Q: What does r²SCAN+D3(BJ) give for AlAsSiSe [P3m1]?
A: The hole effective mass (harmonic mean over directions) is 0.385 m0.

Q: What does MN15-L give for tetragonal Sc2Hf2O5Se2 [I4/mmm]?
A: The hole effective mass (harmonic mean over directions) is 0.556 m0.

Task: estimate the PBEsol result for PbMg4Te2Se3 [Cm] (remark: doubtful).
Answer: hole effective mass (harmonic mean over directions) 1.335 m0

Q: What does PBEsol give for NbPtTl [F-43m]?
A: The hole effective mass (harmonic mean over directions) is 0.189 m0, the arithmetic mean of the Voigt and Reuss shear moduli is 54.57 GPa, the modulus of elasticity (Hill average) is 147.3 GPa, the elastic stiffness coefficient c11 is 226.1 GPa and the elastic stiffness coefficient c12 is 131.9 GPa.